Simulation summary

At the DFT-PBEsol level, ScAlPAs in P3m1 shows an elastic Debye temperature of 247.4 K.